Q: What does r²SCAN give for cubic IrO3Sr?
A: The net magnetic moment μ is 0.0 Bohr magnetons per atom.